Relaxed structures from a DFT study of interstitial Ta in GaAlSb2 (P-4m2)

They can include metastable forms and reference structures, such as a clean host or a free molecule. Learned potentials proposed many of the starting structures, and made any amorphous part.

A periodic cell (Al24Ga24Sb48Ta, charge -1), relaxed in r2SCAN+rVV10:
97
Lattice="8.6766 0 -12.2576 4.3383 13.0149 -6.1288 8.6766 4.3383 12.2576" pbc="T T T"
Al 10.854 10.864 -15.33
Sb 10.837 8.691 -13.8
Sb 10.834 13.026 -13.797
Sb 15.183 13.024 -13.788
Ga 13 13.022 -12.286
Ga 12.992 8.689 -12.246
Sb 8.673 6.52 -10.758
Sb 8.664 10.84 -10.753
Sb 8.688 2.265 -10.717
Sb 12.996 6.513 -10.746
Sb 12.985 10.871 -10.737
Sb 17.36 15.191 -10.728
Al 6.52 2.168 -9.208
Al 10.845 2.189 -9.197
Al 10.835 6.481 -9.203
Al 10.817 10.844 -9.192
Al 15.164 10.864 -9.211
Sb 6.489 13.031 -7.776
Sb 6.506 4.339 -7.671
Sb 6.498 8.671 -7.691
Sb 10.839 8.66 -7.673
Sb 15.159 8.688 -7.678
Sb 15.168 13.026 -7.653
Sb 10.835 4.325 -7.638
Sb 10.818 13.022 -7.64
Ga 8.656 8.66 -6.172
Ga 8.675 13.018 -6.156
Ga 4.339 0.004 -6.126
Ga 8.662 4.331 -6.122
Ga 13.016 4.342 -6.134
Ga 13.001 8.672 -6.134
Ga 12.999 13.026 -6.118
Ga 17.347 13.023 -6.141
Ta 6.504 13.027 -4.714
Sb 4.329 2.189 -4.63
Sb 8.653 2.158 -4.602
Sb 4.338 6.512 -4.633
Sb 8.665 6.512 -4.623
Sb 13.022 6.506 -4.597
Sb 4.34 10.783 -4.59
Sb 8.642 10.762 -4.586
Sb 12.991 10.847 -4.614
Sb 17.339 10.853 -4.624
Sb 13.001 15.203 -4.605
Sb 17.349 15.182 -4.602
Al 6.478 2.184 -3.064
Al 10.835 2.176 -3.075
Al 6.5 6.546 -3.08
Al 10.834 6.523 -3.077
Al 15.201 6.524 -3.066
Al 6.493 10.84 -3.064
Al 10.81 10.854 -3.081
Al 15.166 10.859 -3.086
Al 15.174 15.193 -3.072
Sb 2.163 4.372 -1.565
Sb 10.836 13.019 -1.551
Sb 10.844 4.349 -1.533
Sb 15.185 4.349 -1.51
Sb 6.501 4.369 -1.549
Sb 6.481 8.698 -1.512
Sb 10.838 8.689 -1.529
Sb 15.177 8.698 -1.54
Sb 15.171 13.021 -1.537
Ga 8.665 4.348 -0.016
Ga 13.005 4.341 0.012
Ga 4.32 4.37 -0.044
Ga 17.334 4.355 -0.026
Ga 8.662 8.681 -0.011
Ga 13.008 8.673 -0.011
Ga 17.359 8.707 -0.042
Ga 8.684 13.026 -0.019
Ga 12.997 13.013 -0.024
Ga 17.351 13.02 -0.024
Sb 4.316 2.262 1.532
Sb 8.67 6.513 1.518
Sb 13.012 6.513 1.527
Sb 13.002 10.847 1.506
Sb 8.664 10.857 1.509
Sb 13.01 15.176 1.5
Al 6.478 2.173 3.047
Al 6.491 6.505 3.049
Al 10.831 10.848 3.047
Al 15.181 10.838 3.036
Al 15.175 15.177 3.041
Al 10.839 6.511 3.06
Al 10.86 15.186 3.067
Sb 6.51 4.339 4.596
Sb 10.848 4.344 4.604
Sb 10.836 8.684 4.592
Sb 10.841 13.011 4.592
Ga 8.675 4.345 6.122
Ga 8.655 8.689 6.097
Ga 13.018 8.685 6.102
Ga 13.025 13.009 6.097
Sb 8.675 6.529 7.627
Al 10.84 6.544 9.165
Al 10.844 10.876 9.159

A periodic cell (Al24Ga24Sb48Ta, atomic moments summing to 0.6 μB), relaxed in r2SCAN+rVV10:
97
Lattice="8.6766 0 -12.2576 4.3383 13.0149 -6.1288 8.6766 4.3383 12.2576" pbc="T T T"
Sb 15.182 13.023 -13.891
Sb 10.843 8.691 -13.805
Sb 10.823 13.023 -13.802
Ga 8.701 4.38 -12.293
Ga 13.008 13.023 -12.325
Ga 12.978 8.687 -12.233
Sb 8.682 6.525 -10.752
Sb 8.674 10.839 -10.757
Sb 12.997 10.882 -10.751
Sb 8.683 2.26 -10.714
Sb 12.999 6.51 -10.736
Sb 17.354 15.184 -10.744
Al 10.846 2.285 -9.215
Al 10.837 6.493 -9.19
Al 10.827 10.85 -9.2
Al 15.171 10.866 -9.217
Sb 6.486 13.022 -7.815
Sb 6.504 4.34 -7.676
Sb 6.499 8.662 -7.7
Sb 10.845 8.675 -7.663
Sb 15.17 8.692 -7.683
Sb 15.172 13.025 -7.661
Sb 10.836 4.36 -7.593
Sb 10.832 13.022 -7.641
Ga 8.65 8.658 -6.175
Ga 8.665 13.039 -6.186
Ga 8.644 4.338 -6.109
Ga 13.035 4.35 -6.12
Ga 13.016 8.674 -6.138
Ga 13.015 13.022 -6.117
Ga 17.346 13.02 -6.144
Ta 6.506 13.022 -4.717
Sb 8.667 2.148 -4.62
Sb 4.334 2.19 -4.636
Sb 4.341 6.507 -4.631
Sb 8.664 6.519 -4.614
Sb 13.032 6.514 -4.593
Sb 4.358 10.781 -4.582
Sb 8.637 10.778 -4.591
Sb 13.005 10.843 -4.616
Sb 17.339 10.852 -4.628
Sb 13.016 15.202 -4.614
Sb 17.349 15.181 -4.612
Al 6.488 2.175 -3.079
Al 10.839 2.174 -3.081
Al 6.499 6.53 -3.072
Al 10.841 6.522 -3.08
Al 15.211 6.524 -3.062
Al 6.502 10.737 -3.058
Al 10.825 10.86 -3.088
Al 15.176 10.852 -3.079
Al 15.182 15.191 -3.071
Al 19.521 15.203 -3.077
Sb 2.169 4.374 -1.57
Sb 10.845 13.02 -1.556
Sb 6.508 4.35 -1.545
Sb 10.851 4.348 -1.544
Sb 15.181 4.341 -1.516
Sb 6.491 8.652 -1.46
Sb 10.841 8.692 -1.542
Sb 15.192 8.691 -1.529
Sb 15.178 13.018 -1.539
Ga 8.671 13.032 -0.056
Ga 8.68 4.347 -0.02
Ga 13.003 4.34 0.008
Ga 4.32 4.377 -0.046
Ga 8.691 8.676 0.01
Ga 13.01 8.681 -0.021
Ga 13.006 13.011 -0.027
Ga 17.355 13.02 -0.028
Sb 4.326 2.263 1.541
Sb 8.681 6.503 1.522
Sb 13.009 6.519 1.51
Sb 13 10.847 1.5
Sb 8.662 10.872 1.494
Sb 13.006 15.177 1.491
Al 6.502 6.511 3.048
Al 15.178 10.832 3.026
Al 10.831 10.86 3.04
Al 15.176 15.152 3.017
Al 6.507 2.173 3.05
Al 10.848 6.51 3.06
Al 15.177 6.505 3.05
Al 10.857 15.178 3.056
Sb 6.512 4.343 4.59
Sb 10.85 4.343 4.599
Sb 10.833 8.69 4.58
Sb 10.846 13.015 4.598
Ga 8.678 4.345 6.115
Ga 13.008 4.342 6.13
Ga 8.661 8.691 6.094
Ga 13.011 8.687 6.093
Ga 13.035 12.999 6.095
Sb 8.674 6.528 7.618
Al 10.841 6.557 9.149
Al 10.842 10.877 9.152
Ga 8.664 4.351 12.217

A periodic cell (Al24Ga24Sb48Ta, charge +2, atomic moments summing to 1.8 μB), relaxed in r2SCAN+rVV10:
97
Lattice="8.6766 0 -12.2576 4.3383 13.0149 -6.1288 8.6766 4.3383 12.2576" pbc="T T T"
Sb 10.849 8.683 -13.787
Sb 10.816 13.019 -13.772
Sb 15.183 13.019 -13.798
Ga 12.973 13.014 -12.268
Ga 12.99 8.675 -12.237
Sb 8.682 2.199 -10.731
Sb 8.681 6.513 -10.737
Sb 13.019 6.501 -10.724
Sb 8.672 10.844 -10.742
Sb 13.024 10.853 -10.734
Sb 17.344 15.182 -10.735
Al 10.844 6.524 -9.198
Al 10.839 10.827 -9.211
Al 15.187 10.851 -9.185
Al 15.184 15.182 -9.183
Al 10.848 2.268 -9.13
Sb 6.508 4.338 -7.658
Sb 6.505 8.653 -7.677
Sb 15.186 8.68 -7.654
Sb 6.5 13.019 -7.705
Sb 10.906 13.015 -7.683
Sb 10.845 4.398 -7.594
Sb 10.852 8.684 -7.642
Sb 15.185 13.016 -7.647
Ga 8.656 8.649 -6.163
Ga 8.763 13.018 -6.203
Ga 8.648 4.34 -6.108
Ga 13.043 4.343 -6.107
Ga 13.026 8.674 -6.128
Ga 13.041 13.018 -6.095
Ga 17.349 13.01 -6.123
Ta 6.508 13.02 -4.652
Sb 4.331 2.178 -4.614
Sb 8.685 2.162 -4.606
Sb 4.339 6.508 -4.613
Sb 8.678 6.514 -4.596
Sb 13.018 6.513 -4.597
Sb 4.34 10.826 -4.598
Sb 8.669 10.823 -4.599
Sb 13.008 10.837 -4.604
Sb 17.337 10.845 -4.611
Sb 13.013 15.197 -4.604
Sb 17.351 15.176 -4.606
Al 6.499 2.188 -3.083
Al 6.501 6.497 -3.073
Al 10.851 6.511 -3.061
Al 15.195 6.534 -3.074
Al 15.179 10.848 -3.06
Al 19.512 10.874 -3.092
Al 15.184 15.188 -3.059
Al 6.505 10.754 -2.999
Al 10.858 10.861 -3.042
Al 10.863 15.174 -3.043
Al 19.501 15.204 -3.044
Sb 15.118 4.336 -1.56
Sb 2.167 4.368 -1.551
Sb 6.516 4.336 -1.52
Sb 10.844 4.342 -1.527
Sb 6.508 8.621 -1.468
Sb 10.841 8.679 -1.526
Sb 15.183 8.681 -1.517
Sb 10.869 13.018 -1.514
Sb 15.183 13.018 -1.53
Ga 17.254 4.341 -0.069
Ga 8.685 4.348 0.003
Ga 12.987 4.34 0.03
Ga 4.32 4.372 -0.039
Ga 8.701 8.68 0.026
Ga 13.012 8.684 -0.005
Ga 17.371 8.714 -0.032
Ga 8.713 13.02 -0.008
Ga 13.037 13.015 0.01
Ga 17.349 13.016 -0.015
Sb 4.336 2.198 1.528
Sb 8.687 6.506 1.531
Sb 13.02 6.52 1.518
Sb 13.003 10.845 1.518
Sb 8.67 10.861 1.521
Sb 13.015 15.191 1.513
Al 15.177 10.825 3.039
Al 15.181 15.144 3.047
Al 10.851 15.154 3.049
Al 6.518 6.514 3.065
Al 10.856 6.512 3.068
Al 15.169 6.496 3.082
Al 10.844 10.855 3.064
Sb 6.505 4.343 4.598
Sb 10.84 4.343 4.6
Sb 10.837 8.683 4.594
Sb 10.841 13.016 4.617
Ga 8.678 4.339 6.116
Ga 12.985 4.342 6.138
Ga 8.679 8.681 6.123
Ga 13.003 8.682 6.109
Ga 13.033 12.991 6.097
Sb 8.673 6.506 7.636
Al 10.838 6.553 9.171

A periodic cell (Al12Ga12Sb24Ta, charge +3, net moment 2 μB), relaxed in HSE06 with forces of up to 0.12 eV/Å left:
49
Lattice="-4.3383 -8.6766 -6.1288 4.3383 -8.6766 6.1288 -8.6766 4.3383 6.1288" pbc="T T T"
Al -6.521 -6.574 -3.074
Al -2.205 -10.96 -2.973
Sb -2.166 -8.664 -1.554
Sb -6.424 -4.358 -1.609
Sb -2.143 -13.091 -1.453
Sb -6.541 -8.677 -1.501
Sb -2.177 -4.264 -1.471
Ga -8.561 -4.335 -0.102
Ga -4.382 -8.698 -0.006
Ga -4.356 -4.352 0.052
Sb 0.045 -15.188 1.532
Sb -4.332 -10.856 1.517
Sb -0.01 -10.827 1.529
Sb -8.713 -6.502 1.521
Sb -4.337 -6.536 1.509
Sb -0.015 -6.519 1.526
Ta -10.839 -4.34 1.52
Sb -8.662 -2.168 1.49
Sb -4.344 -2.171 1.529
Sb -0.021 -2.168 1.553
Al -6.494 -10.809 3.057
Al -2.182 -10.812 3.054
Al -6.496 -6.476 3.062
Al -2.18 -6.518 3.065
Al -6.492 -2.208 3.089
Al -2.215 -2.155 3.116
Al -10.79 -2.053 3.135
Sb -6.514 -13.02 4.585
Sb -6.503 -8.658 4.571
Sb -2.166 -8.674 4.6
Sb 2.091 -8.667 4.563
Sb -2.161 -4.351 4.581
Sb -6.469 -4.349 4.611
Sb -6.529 -0.023 4.586
Ga 4.223 -8.701 6.064
Ga -8.607 -8.637 6.134
Ga -4.347 -8.634 6.088
Ga -8.62 -4.33 6.116
Ga -4.299 -4.346 6.132
Ga -0.032 -4.329 6.131
Ga -8.649 -0.024 6.132
Ga -4.395 -0.034 6.124
Ga -0.036 -8.673 6.162
Sb 0.007 -6.491 7.643
Sb -4.315 -6.506 7.659
Sb -4.325 -2.184 7.66
Al -2.153 -6.551 9.193
Al -6.49 -6.501 9.161
Al -6.499 -2.158 9.158

A periodic cell (Al12Ga12Sb24Ta, charge +2, net moment 3 μB), relaxed in HSE06:
49
Lattice="-4.3383 -8.6766 -6.1288 4.3383 -8.6766 6.1288 -8.6766 4.3383 6.1288" pbc="T T T"
Al -6.51 -6.554 -3.06
Al -2.166 -10.941 -2.973
Al -2.135 -6.401 -2.984
Sb -6.442 -4.346 -1.58
Sb -2.165 -13.078 -1.464
Sb -6.532 -8.677 -1.51
Sb -2.166 -8.663 -1.548
Sb -2.158 -4.268 -1.469
Ga -8.587 -4.357 -0.096
Ga -4.369 -8.684 -0.009
Ga -4.34 -4.347 0.045
Sb 0.039 -15.168 1.55
Sb -4.331 -10.845 1.517
Sb -0.002 -10.838 1.523
Sb -8.703 -6.531 1.53
Sb -4.341 -6.526 1.519
Sb -0.011 -6.518 1.523
Ta -10.839 -4.338 1.49
Sb -8.681 -2.165 1.504
Sb -4.339 -2.172 1.536
Sb 0.009 -2.163 1.552
Al -6.501 -10.814 3.049
Al -2.173 -10.819 3.054
Al -6.504 -6.484 3.064
Al -2.177 -6.514 3.066
Al -6.504 -2.208 3.078
Al -2.188 -2.153 3.101
Sb -6.532 -13.017 4.555
Sb -6.512 -8.665 4.57
Sb -2.172 -8.674 4.601
Sb 2.098 -8.673 4.57
Sb -6.478 -4.349 4.608
Sb -2.16 -4.345 4.586
Sb -6.523 -0.024 4.578
Ga -8.63 -8.655 6.125
Ga -4.359 -8.654 6.091
Ga 4.236 -8.672 6.062
Ga -8.634 -4.338 6.117
Ga -4.308 -4.348 6.131
Ga -0.027 -4.338 6.146
Ga -8.638 -0.011 6.14
Ga -4.384 -0.031 6.112
Ga -0.034 -8.68 6.157
Sb -4.319 -6.517 7.651
Sb 0.009 -6.506 7.655
Sb -4.333 -2.179 7.651
Al -6.492 -6.505 9.167
Al -2.156 -6.548 9.189
Al -6.503 -2.16 9.168

A periodic cell (Al12Ga12Sb24Ta, charge +1, net moment 2 μB), relaxed in HSE06:
49
Lattice="-4.3383 -8.6766 -6.1288 4.3383 -8.6766 6.1288 -8.6766 4.3383 6.1288" pbc="T T T"
Al -6.508 -6.559 -3.064
Al -2.195 -10.958 -2.995
Al -2.134 -6.411 -3.006
Sb -2.141 -8.671 -1.597
Sb -6.481 -4.364 -1.558
Sb -2.15 -13.087 -1.47
Sb -6.53 -8.691 -1.519
Sb -2.171 -4.296 -1.467
Ga -4.33 -8.709 -0.053
Ga -8.681 -4.35 -0.142
Ga -4.354 -4.369 0.042
Sb -4.316 -10.854 1.491
Sb 0.01 -10.861 1.514
Sb -4.346 -6.559 1.507
Sb -8.727 -6.529 1.529
Sb 0.003 -6.537 1.52
Ta -10.867 -4.355 1.456
Sb -8.696 -2.178 1.515
Sb -4.353 -2.195 1.537
Sb 0.042 -15.18 1.57
Sb -0.013 -2.226 1.599
Al -2.165 -10.854 3.045
Al -6.492 -10.812 3.002
Al -6.519 -6.502 3.046
Al -2.174 -6.532 3.05
Al -6.525 -2.211 3.075
Al -2.204 -2.181 3.108
Sb -6.533 -13.027 4.431
Sb -6.512 -8.684 4.552
Sb -2.149 -8.698 4.58
Sb 2.165 -8.698 4.587
Sb -6.483 -4.365 4.596
Sb -2.171 -4.372 4.591
Sb -6.53 -0.028 4.572
Ga -8.621 -8.697 6.128
Ga -4.348 -8.706 6.066
Ga 0.001 -8.713 6.131
Ga -8.642 -4.356 6.111
Ga -4.321 -4.376 6.135
Ga -0.017 -4.364 6.136
Ga -8.649 -0.015 6.142
Ga -4.384 -0.016 6.103
Sb -4.332 -6.565 7.625
Sb 0.018 -6.543 7.634
Sb -4.337 -2.181 7.624
Al -2.16 -6.579 9.146
Al -6.485 -6.528 9.173
Al -6.488 -2.183 9.176
Ga -4.346 -4.398 12.192

A periodic cell (Al12Ga12Sb24Ta, net moment 1 μB), relaxed in HSE06:
49
Lattice="-4.3383 -8.6766 -6.1288 4.3383 -8.6766 6.1288 -8.6766 4.3383 6.1288" pbc="T T T"
Al -6.505 -6.549 -3.07
Al -2.183 -10.978 -3.038
Sb -2.13 -8.68 -1.643
Sb -2.154 -13.071 -1.457
Sb -6.522 -8.695 -1.534
Sb -6.511 -4.369 -1.531
Sb -2.168 -4.328 -1.46
Ga -4.308 -8.711 -0.076
Ga -8.69 -4.334 -0.072
Ga -4.353 -4.365 0.04
Ga -0.009 -0.046 -0.008
Ta -10.842 -4.356 1.422
Sb -4.323 -10.844 1.498
Sb 0.007 -10.846 1.526
Sb -8.737 -6.587 1.527
Sb -4.341 -6.563 1.501
Sb 0.018 -6.553 1.521
Sb -4.348 -2.193 1.541
Sb -8.695 -2.101 1.517
Sb 0.037 -15.144 1.564
Sb 0.003 -2.253 1.582
Al -6.498 -10.835 3.017
Al -6.531 -6.511 3.02
Al -2.165 -6.531 3.043
Al -2.174 -10.859 3.061
Al -6.532 -2.203 3.059
Al -2.181 -2.186 3.088
Al -10.808 -2.065 3.065
Sb -6.557 -13.034 4.447
Sb -6.518 -8.682 4.544
Sb -2.153 -8.69 4.586
Sb 2.183 -8.706 4.608
Sb -6.485 -4.366 4.575
Sb -2.168 -4.37 4.591
Sb -6.525 -0.034 4.571
Ga -8.62 -8.675 6.14
Ga -4.361 -8.674 6.061
Ga 0.005 -8.711 6.132
Ga -8.65 -4.359 6.095
Ga -4.326 -4.372 6.133
Ga -8.641 -0.033 6.149
Ga -4.379 -0.036 6.095
Ga -0.014 -4.366 6.152
Sb -4.342 -6.551 7.628
Sb 0.001 -6.548 7.648
Sb -4.339 -2.19 7.625
Al -2.176 -6.569 9.161
Al -6.488 -6.543 9.196
Al -6.482 -2.183 9.2

A periodic cell (Al12Ga12Sb24Ta, charge -3), relaxed in HSE06:
49
Lattice="-4.3383 -8.6766 -6.1288 4.3383 -8.6766 6.1288 -8.6766 4.3383 6.1288" pbc="T T T"
Sb -4.791 -6.794 -4.334
Al -2.423 -6.805 -3.243
Al -6.839 -6.209 -2.738
Sb -2.169 -8.827 -1.562
Sb -2.21 -4.546 -1.597
Sb -2.064 -13.165 -1.465
Sb -6.533 -8.6 -1.522
Sb -6.708 -4.11 -1.149
Ga -12.607 -4.294 -0.074
Ga -4.29 -13.034 0.018
Ga -4.325 -8.67 -0.005
Ga -4.316 -4.319 -0.016
Ga 0.112 -13.345 0.185
Ga -8.583 -3.671 1.062
Sb -8.755 -6.46 1.366
Sb 0.074 -2.202 1.423
Sb 0.012 -11.008 1.511
Sb -4.298 -10.839 1.523
Sb 0.045 -6.562 1.471
Sb -4.364 -6.51 1.548
Sb -4.357 -2.183 1.546
Sb -9.042 -0.911 1.846
Al -6.82 -2.432 2.713
Al -6.494 -10.991 2.998
Al -10.796 -6.688 3.047
Al -6.655 -6.487 2.958
Al -2.121 -6.442 3.002
Al -2.109 -2.059 2.982
Al -2.132 -10.92 3.105
Sb -5.811 -13.077 4.437
Sb -6.521 -8.714 4.409
Sb -6.521 -0.209 4.423
Sb -1.925 -8.635 4.479
Sb -2.097 -4.254 4.53
Sb 2.371 -8.792 4.641
Sb -6.526 -4.377 4.562
Ga -4.236 -8.425 5.69
Ga -4.319 -4.237 6.03
Ga -8.651 -0.07 6.011
Ga -8.671 -4.461 6.129
Ga -4.42 -0.015 6.087
Ga 0.17 -8.671 6.197
Ta -6.423 -10.964 6.285
Sb -4.406 -6.408 7.502
Sb -4.347 -2.159 7.615
Sb -0.135 -6.492 7.721
Al -6.493 -6.642 9.188
Al -2.372 -6.545 9.238
Al -6.486 -2.298 9.213

A periodic cell (Al12Ga12Sb24Ta, charge -2, net moment 1 μB), relaxed in HSE06:
49
Lattice="-4.3383 -8.6766 -6.1288 4.3383 -8.6766 6.1288 -8.6766 4.3383 6.1288" pbc="T T T"
Al -6.493 -6.527 -3.052
Al -2.2 -10.818 -3.03
Al -2.171 -6.502 -3.049
Sb -2.188 -12.988 -1.505
Sb -6.468 -8.686 -1.528
Sb -2.126 -8.643 -1.507
Sb -2.162 -4.352 -1.5
Sb -6.511 -4.348 -1.511
Ga -4.285 -8.681 0.02
Ga -8.669 -4.352 -0.013
Ga -4.33 -4.341 0.037
Ga 0.032 -8.671 0.053
Ta -10.839 -4.331 1.418
Sb -4.355 -10.856 1.531
Sb 0.015 -10.851 1.547
Sb 0.021 -6.481 1.533
Sb -0.008 -2.214 1.54
Sb -8.717 -2.074 1.518
Sb 0.011 -15.102 1.561
Sb -8.746 -6.617 1.551
Sb -4.364 -6.502 1.552
Sb -4.345 -2.187 1.561
Al -6.528 -10.858 3.044
Al -2.178 -10.847 3.069
Al -6.567 -6.499 3.054
Al -2.158 -6.499 3.055
Al -6.558 -2.186 3.053
Al -2.147 -2.17 3.084
Sb -6.514 -13.036 4.479
Sb -6.526 -8.684 4.562
Sb -2.127 -8.667 4.585
Sb 2.208 -8.675 4.577
Sb -6.517 -4.344 4.593
Sb -2.174 -4.344 4.611
Sb -6.506 -0.01 4.564
Ga -8.669 -13.001 6.115
Ga -8.669 -8.659 6.124
Ga -4.345 -8.666 6.068
Ga 0.05 -8.7 6.138
Ga -4.345 -4.353 6.139
Ga -8.644 0.011 6.127
Ga -4.337 -0.02 6.084
Ga -0.011 -4.361 6.165
Sb -4.348 -6.531 7.624
Sb -4.354 -2.176 7.627
Sb 0.007 -6.538 7.66
Al -6.484 -6.538 9.211
Al -2.174 -6.532 9.158
Al -6.492 -2.134 9.211

A periodic cell (Al12Ga12Sb24Ta, charge -1, net moment 2 μB), relaxed in HSE06:
49
Lattice="-4.3383 -8.6766 -6.1288 4.3383 -8.6766 6.1288 -8.6766 4.3383 6.1288" pbc="T T T"
Al -2.182 -10.918 -3.006
Al -6.501 -6.538 -3.046
Al -2.15 -6.417 -3.035
Sb -2.12 -8.653 -1.61
Sb -2.163 -13.05 -1.453
Sb -6.49 -8.676 -1.495
Sb -6.495 -4.342 -1.524
Sb -2.17 -4.306 -1.453
Ga -8.677 -4.318 -0.061
Ga -4.263 -8.687 -0.012
Ga -4.346 -4.332 0.059
Ta -10.837 -4.335 1.403
Sb -4.334 -10.85 1.517
Sb 0.015 -10.837 1.526
Sb -8.749 -6.576 1.526
Sb -4.353 -6.514 1.532
Sb 0.014 -6.491 1.538
Sb -8.712 -2.072 1.533
Sb 0.03 -15.133 1.574
Sb -4.346 -2.173 1.566
Sb 0.01 -2.216 1.593
Al -6.514 -10.834 3.015
Al -6.554 -6.488 3.036
Al -2.166 -10.843 3.06
Al -2.166 -6.498 3.06
Al 2.182 -6.497 3.09
Al -6.545 -2.186 3.07
Al -2.166 -2.156 3.109
Sb -6.525 -13.023 4.438
Sb -6.528 -8.675 4.547
Sb -2.137 -8.671 4.588
Sb 2.194 -8.688 4.596
Sb -6.509 -4.35 4.595
Sb -2.17 -4.343 4.613
Sb -6.525 -0.006 4.573
Ga -8.632 -8.666 6.15
Ga -4.357 -8.665 6.059
Ga 0.029 -8.696 6.144
Ga -4.34 -4.357 6.137
Ga -8.663 -4.32 6.145
Ga -4.368 -0.028 6.103
Ga -0.017 -4.361 6.17
Ga -8.642 0.014 6.156
Sb -4.359 -6.538 7.621
Sb -4.358 -2.186 7.632
Sb 0.005 -6.534 7.664
Al -2.187 -6.545 9.149
Al -6.494 -6.53 9.208
Ga -4.333 -4.357 12.235

A periodic cell (Al12Ga12Sb24Ta, charge -1), relaxed in HSE06 with forces of up to 0.11 eV/Å left:
49
Lattice="-4.3383 -8.6766 -6.1288 4.3383 -8.6766 6.1288 -8.6766 4.3383 6.1288" pbc="T T T"
Al -2.178 -10.872 -3.029
Al -6.485 -6.519 -3.046
Al -2.162 -6.455 -3.048
Sb -2.123 -8.651 -1.552
Sb -2.172 -13.005 -1.492
Sb -6.518 -8.688 -1.538
Sb -6.51 -4.346 -1.494
Sb -2.16 -4.348 -1.474
Ga -4.334 -13.03 0.044
Ga -4.313 -8.676 -0.046
Ga -8.69 -4.333 -0.038
Ga -4.33 -4.346 0.053
Ta -10.845 -4.33 1.419
Sb -4.338 -10.819 1.519
Sb 0.009 -10.837 1.548
Sb -8.745 -6.593 1.549
Sb -4.347 -6.535 1.545
Sb 0.02 -6.517 1.528
Sb -8.726 -2.074 1.522
Sb 0.027 -15.099 1.568
Sb -4.35 -2.17 1.559
Sb 0.012 -2.225 1.57
Al -6.519 -10.839 3.035
Al -6.559 -6.501 3.046
Al -2.177 -10.852 3.077
Al -2.155 -6.496 3.063
Al -6.561 -2.174 3.054
Al -2.154 -2.173 3.084
Sb -6.532 -13.03 4.465
Sb -6.526 -8.678 4.556
Sb -2.149 -8.669 4.587
Sb 2.198 -8.689 4.606
Sb -6.488 -4.337 4.579
Sb -2.161 -4.342 4.62
Sb -6.521 -0.013 4.575
Ga -8.664 -13.014 6.12
Ga -8.65 -8.658 6.135
Ga -4.359 -8.667 6.064
Ga 0.019 -8.695 6.135
Ga -4.334 -4.351 6.146
Ga -8.636 -4.341 6.133
Ga -8.644 0.003 6.15
Ga -4.369 -0.006 6.096
Sb -4.341 -6.539 7.629
Sb -4.348 -2.16 7.626
Sb 0.012 -6.548 7.672
Al -6.483 -6.543 9.21
Al -2.174 -6.546 9.166
Al -6.485 -2.149 9.211

A periodic cell (Al12Ga12Sb24Ta, charge +3, net moment 2 μB), relaxed in DD-RSH-CAM:
49
Lattice="-4.3383 -8.6766 -6.1288 4.3383 -8.6766 6.1288 -8.6766 4.3383 6.1288" pbc="T T T"
Al -6.518 -6.575 -3.078
Al -2.204 -10.964 -2.97
Sb -2.165 -8.663 -1.559
Sb -6.419 -4.36 -1.621
Sb -2.141 -13.097 -1.454
Sb -6.54 -8.676 -1.506
Sb -2.18 -4.26 -1.473
Ga -8.557 -4.336 -0.107
Ga -4.379 -8.7 -0.007
Ga -4.358 -4.353 0.054
Sb 0.048 -15.191 1.537
Sb -4.334 -10.855 1.525
Sb -0.013 -10.828 1.535
Sb -8.715 -6.501 1.527
Sb -4.335 -6.54 1.515
Sb -0.017 -6.518 1.53
Ta -10.838 -4.341 1.528
Sb -8.662 -2.171 1.498
Sb -4.345 -2.17 1.535
Sb -0.02 -2.164 1.563
Al -6.495 -10.812 3.06
Al -2.184 -10.812 3.054
Al -6.498 -6.476 3.059
Al -2.179 -6.519 3.066
Al -6.494 -2.209 3.088
Al -2.215 -2.153 3.114
Al -10.79 -2.049 3.137
Sb -6.516 -13.021 4.583
Sb -6.502 -8.656 4.563
Sb -2.168 -8.675 4.595
Sb 2.085 -8.666 4.552
Sb -6.469 -4.351 4.606
Sb -2.162 -4.35 4.572
Sb -6.529 -0.023 4.579
Ga 4.218 -8.702 6.06
Ga -8.605 -8.64 6.136
Ga -4.348 -8.638 6.09
Ga -8.622 -4.33 6.116
Ga -4.298 -4.346 6.132
Ga -0.034 -4.327 6.131
Ga -8.649 -0.018 6.134
Ga -4.394 -0.031 6.124
Ga -0.037 -8.672 6.162
Sb 0.008 -6.49 7.648
Sb -4.312 -6.507 7.665
Sb -4.323 -2.184 7.665
Al -6.491 -6.5 9.158
Al -2.151 -6.548 9.195
Al -6.5 -2.156 9.154

A periodic cell (Al12Ga12Sb24Ta, charge +2, net moment 3 μB), relaxed in DD-RSH-CAM:
49
Lattice="-4.3383 -8.6766 -6.1288 4.3383 -8.6766 6.1288 -8.6766 4.3383 6.1288" pbc="T T T"
Al -6.508 -6.556 -3.063
Al -2.166 -10.943 -2.968
Al -2.134 -6.398 -2.981
Sb -2.165 -8.662 -1.552
Sb -6.434 -4.346 -1.593
Sb -2.166 -13.082 -1.467
Sb -6.533 -8.677 -1.514
Sb -2.158 -4.263 -1.473
Ga -8.58 -4.358 -0.102
Ga -4.368 -8.685 -0.01
Ga -4.34 -4.348 0.046
Sb -4.332 -10.845 1.523
Sb -0.003 -10.84 1.527
Sb -8.706 -6.527 1.535
Sb -4.341 -6.529 1.526
Sb -0.014 -6.516 1.527
Ta -10.839 -4.338 1.496
Sb -8.682 -2.17 1.508
Sb -4.339 -2.172 1.541
Sb 0.041 -15.172 1.555
Sb 0.009 -2.159 1.559
Al -6.5 -10.816 3.052
Al -2.173 -10.818 3.053
Al -6.506 -6.483 3.062
Al -2.177 -6.514 3.066
Al -6.504 -2.21 3.076
Al -2.188 -2.152 3.1
Sb -6.532 -13.017 4.558
Sb -6.512 -8.664 4.563
Sb -2.173 -8.675 4.595
Sb 2.09 -8.672 4.559
Sb -6.477 -4.35 4.603
Sb -2.159 -4.344 4.577
Sb -6.523 -0.024 4.571
Ga -8.628 -8.659 6.126
Ga -4.36 -8.657 6.093
Ga 4.228 -8.672 6.059
Ga -8.634 -4.339 6.118
Ga -4.306 -4.348 6.131
Ga -0.029 -4.338 6.147
Ga -8.636 -0.006 6.142
Ga -4.384 -0.029 6.114
Ga -0.036 -8.679 6.158
Sb -4.317 -6.517 7.657
Sb 0.009 -6.505 7.662
Sb -4.331 -2.179 7.657
Al -6.492 -6.505 9.164
Al -2.155 -6.545 9.192
Al -6.504 -2.16 9.164
